Computed values

Q: What does LAK with a full core hole on r2SCAN geometries give for an O atom (neighbours Ga at 1.75 Å (which has 3 O), Zn at 1.89 Å (4 O), Zn at 1.91 Å (4 O); 3.47 Å from the defect) at an O vacancy (charge +2; the missing O was bonded to 2 Ga and 1 Zn; nearest metals Zn at 2.0 Å, Ga at 2.2 Å, Ga at 2.9 Å, Zn at 3.3 Å and Ga at 3.5 Å) in amorphous Ga-Zn oxide (Ga:Zn = 1:1) (1 eV broadening, energy scale calibrated to ZnO's measured peak) (remark: such values missed their lab check; a learned potential made the glass)?
A: The O K-edge onset energy (σ = 0.25 Mb) is 531.25 eV, the O K-edge absorption centroid position in the 528–548 eV window is 538.61 eV, the oxygen K-edge absorption peak energy (1st of 4 peaks) is 531.6 eV, the photon energy of O K-edge absorption peak 2 of 4 is 533.7 eV, the hν at O K-edge XAS peak 3 of 4 is 536.2 eV and the photon energy of the 4th of 4 absorption maxima at the oxygen K edge is 542.3 eV.

Task: estimate the r2SCAN-D4//rev-vdW-DF2 result for solid Pr(C5H4SiMe3)3 (C5H4SiMe3 has SMILES C[Si](C)(C)c1cc[cH-]c1) (molecular solid, Pbca (No. 61), 8 formula units per unit cell) (remark: the same calculation in rev-vdW-DF2 missed its lab check on differences between like compounds).
Answer: electronic sublimation energy (no vibrational corrections) 128.1 kJ mol⁻¹, latent heat of sublimation at 298 K, estimated by subtracting 2RT from the static energy 123.1 kJ mol⁻¹ and D4 vdW part of the vibrationless sublimation energy 94.9 kJ mol⁻¹

Q: What does transition-state theory on RPBE with PBEsol's prefactor give for one Al adatom at the A step of Pd(111), the step with a square microfacet (remark: the same calculation in r2SCAN+rVV10 missed its lab check on barriers; the adatom is metastable, as it's lower once it enters or rearranges the surface; the slab's magnetism may be an artefact; the prefactor is assumed, and may be tenfold off; only a scale, as the barrier is under 3 kT)?
A: The exchange-mediated step-descent rate per path, 25 °C is 5.4e+11 s⁻¹, the exchange-mediated step-descent rate per path, 100 °C is 8.1e+11 s⁻¹, the exchange-mediated step-descent rate per path, 250 °C is 1.3e+12 s⁻¹ and the exchange-mediated step-descent rate per path, 400 °C is 1.7e+12 s⁻¹.

Q: What does HISS give for a complex of arsenic at the nitrogen position and the nitrogen self-interstitial (As(N)–N(i)) in hexagonal gallium nitride (spin magnetic moments of 1 and 0 μB in charge states 0 and -1, respectively) (remark: the pair isn't bound at some charges; such values missed their lab check)?
A: The luminescence band width at 0 K for capture of a hole by the defect with charge -1 is 0.39 eV.